Calculated properties

When carbon-site sulfur in 4H-CSi (4H polytype, C(h) site, q = 0) is calculated with HSE06 (partly with r2SCAN force constants) + T-matrix (remark: not checked against measurements; from a small supercell, whose images affect the defect strongly), the lowest resonant phonon-scattering frequency, sharp or broad, from the scattering phase shifts is 7.7 THz.